Formula  Space group  Theory  Result
SnAl<sub>4</sub>O<sub>7</sub>  Pmn2<sub>1</sub>, #31  HSE06  calculated lowest direct bandgap 5.08 eV; calculated energy gap including spin-orbit interaction 4.65 eV; calculated SOC-corrected minimum direct gap 5.06 eV
C<sub>10</sub>H<sub>12</sub>O<sub>4</sub>N<sub>2</sub>  P-1, #2  HSE06  calculated lowest direct bandgap 5.22 eV; calculated energy gap including spin-orbit interaction 5.21 eV